{"compound": "Ge5Si", "space_group": "P2_1/m", "system": "(010) face, H-terminated 8.0 Å slab", "method": "r2SCAN meta-GGA", "calculated bandgap [eV]": 1.45}
{"compound": "Sr5N2SeS", "space_group": "Cm", "method": "DFT-LDA", "calculated bandgap [eV]": 0.65}
{"compound": "La6CN2", "space_group": "P-1", "method": "HISS", "calculated bandgap [eV]": 0.00}
{"compound": "Mg3Hf2TiN6", "space_group": "C2/m", "method": "r2SCAN meta-GGA", "calculated bandgap [eV]": 1.09}